otherwise H-covered InN(0001), reaction NH2* + H* → NH3(g) (recombinative desorption) at two neighbouring top atoms (In-NH2 and In-H), H on three top atoms in four, 1.30 nm² cell by RPBE//r2SCAN+rVV10 (remark: r2SCAN+rVV10 missed its lab check on barriers; the surface rearranged as it relaxed) -> energy barrier 1.10 eV
amorphous 1:3:2 indium-gallium-zinc oxide, O atom (bonded to 1 Ga and 2 Zn at 1.85 to 1.95 Å), no defects, quench #8 by HSE06 on r2SCAN geometries (remark: such values missed their lab check; a learned potential made the glass) -> C_Q(¹⁷O) 4.68 MHz